Formula	Case	Method	Remark	Result
Ru(10-11) with adsorbed cyclo-CH(O)CHCHCHCH	-	r2SCAN+rVV10//rev-vdW-DF2	the same calculation in rev-vdW-DF2 missed its lab check	formation energy taking H2O(g), CH4(g) and H2(g) as reference states 4.29 eV
MoO(CH3) on Mo(110)	-	rev-vdW-DF2	this method missed its lab check	ΔEf [Mo(s), CH4(g), H2O(g), H2(g) reference] -0.52 eV
low-density a-InGaZnO4 (5.53 g/cm³) with interstitial O	at a site where it rests at charge 0 as a peroxide ion, with O bonded to Ga at 1.99 Å, Zn at 2.10 Å, Zn at 2.43 Å, and O bonded to Zn at 1.98 Å, Zn at 2.01 Å, Fermi level at the conduction band minimum, against ½O2	HSE06 (relaxed in HSE06)	a learned potential made the glass; not checked against measurements, and a related check on crystals missed; one site in one model	formation energy in charge state 0 0.30 eV; formation energy in charge state -2 -1.76 eV
atomic H coadsorbed with acetylacetonate on Ir(111) (acac preadsorbed at 1.9 per nm²)	1.61 nm² cell, acac: acetylacetonate	optB88-vdW//rev-vdW-DF2	the same calculation in rev-vdW-DF2 missed its lab check on clean surfaces	ΔEf (vs. H2(g)) -0.45 eV